According to optB86b-vdW on r²SCAN geometries, Rh migration by the vacancy mechanism in TiSi in Pnma (on Si's site, paired with a vacancy of Si, axes b < c < a) (remark: not checked against measurements; an upper bound; activation energies built on it missed their lab check) has a migration barrier Em (∥ [010]) of 2.14 eV, an Em (3D), upper bound of 2.80 eV and a maximum saddle-point energy of the dopant-moving jumps, with the lowest dopant–vacancy pair as zero of 1.57 eV. According to RPBE, diffusion of the Si self-interstitial along the coincidence interface of tetragonal MoSi2(110) with Ta-terminated WC-type TaN(0001) (matched at 4:9 surface cells, rotated by 0.1°, TaN strained by 2.8% and 2.5%) (remark: the same calculation in r2SCAN missed its lab check; an idealized interface) has a ΔEm ([-111]) of 0.89 eV, a migration energy barrier for the in-plane direction perpendicular to [-111] of 0.89 eV, a lowest-direction migration energy relative to bulk of 0.51 eV and a migration barrier in the easiest direction minus the bulk's, plus the segregation energy of -1.39 eV.